We ran r2SCAN with HSE06 band edges on the O self-interstitial in V2Te2O9 (#14) (remark: further charges may be stable) and found that its zero phonon line (electron capture at charge +4) is 2.61 eV.

We ran r2SCAN+rVV10 with HSE06 band edges on Nb on the Te site in tellurium dioxide (#15) (remark: further charges may be stable) and found that its zero phonon line (hole capture at charge 0) is 1.94 eV and its relaxation energy (hole capture at charge 0) is 1.60 eV.

We ran r2SCAN+rVV10 with HSE06 band edges on the Br self-interstitial in Mg2BrCl3 (#166) and found that its zero phonon line (electron capture at charge 0) is 3.89 eV, its relaxation energy (electron capture at charge 0) is 1.47 eV, its mean phonon energy (electron capture at charge 0) is 36 meV, its classical barrier to nonradiative capture (electron capture at charge 0) is 1.00 eV, its emission peak if radiative (electron capture at charge 0) is 2.42 eV and its emission width at 300 K (electron capture at charge 0) is 0.70 eV.

We ran r2SCAN with HSE06 band edges on Ir on the La site in hexagonal lanthana (#164) and found that its zero phonon line (hole capture at charge -1) is 2.75 eV, its relaxation energy (hole capture at charge -1) is 0.90 eV, its mean phonon energy (hole capture at charge -1) is 60 meV, its emission peak if radiative (hole capture at charge -1) is 1.86 eV and its emission width at 300 K (hole capture at charge -1) is 0.60 eV.

We ran r2SCAN with HSE06 band edges on Ge vacancy in Al2GeSe (I-42d) (remark: further charges may be stable) and found that its zero phonon line (hole capture at charge -1) is 1.08 eV.

We ran HSE on S on Ge's site in diamond-cubic Ge (Fd-3m) and found that its zero phonon line (hole capture at charge 0) is 0.52 eV, its relaxation energy (hole capture at charge 0) is 0.10 eV, its mean phonon energy (hole capture at charge 0) is 25 meV, its emission peak if radiative (hole capture at charge 0) is 0.43 eV and its emission width at 300 K (hole capture at charge 0) is 0.17 eV.

We ran r2SCAN with HSE06 band edges on vanadium on the Si site in dibarium trisilicate (#14) (site 4e at 0.15 0.18 0.39) and found that its zero phonon line (hole capture at charge 0) is 3.31 eV, its relaxation energy (hole capture at charge 0) is 1.38 eV, its mean phonon energy (hole capture at charge 0) is 77 meV, its emission peak if radiative (hole capture at charge 0) is 1.93 eV and its emission width at 300 K (hole capture at charge 0) is 0.81 eV.

When W on the Ta site in strontium gallium tantalate (#87) is calculated with r2SCAN with HSE06 band edges (remark: further charges may be stable), the zero phonon line (hole capture at charge 0) is 4.06 eV, the relaxation energy (hole capture at charge 0) is 0.97 eV, the mean phonon energy (hole capture at charge 0) is 84 meV, the lower bound on the Huang Rhys factor (hole capture at charge 0) is 11.5, the classical barrier to nonradiative capture (hole capture at charge 0) is 2.48 eV and the emission peak if radiative (hole capture at charge 0) is 3.09 eV.

We ran r2SCAN with HSE06 band edges on the Ga self-interstitial in beta-sodium gallate (remark: further charges may be stable) and found that its zero phonon line (hole capture at charge +1) is 2.50 eV.

When W on the Ta site in double perovskite Ba2ScTaO6 (#225) is calculated with r2SCAN with HSE06 band edges (remark: further charges may be stable), the zero phonon line (hole capture at charge 0) is 3.86 eV.

We ran r2SCAN+rVV10 with HSE06 band edges on a Mo-on-Hf antisite in hafnium molybdate (#163) (site 2b at 0 0 0) and found that its zero phonon line (hole capture at charge +1) is 2.35 eV, its relaxation energy (hole capture at charge +1) is 0.56 eV, its mean phonon energy (hole capture at charge +1) is 114 meV, its emission peak if radiative (hole capture at charge +1) is 1.79 eV and its emission width at 300 K (hole capture at charge +1) is 0.60 eV.

We ran r2SCAN+rVV10 with HSE06 band edges on O on the Sb site in hexagonal antiperovskite Ba3SbN (remark: further charges may be stable) and found that its zero phonon line (hole capture at charge 0) is 0.74 eV, its relaxation energy (hole capture at charge 0) is 0.31 eV, its emission peak if radiative (hole capture at charge 0) is 0.43 eV and its emission width at 300 K (hole capture at charge 0) is 0.31 eV.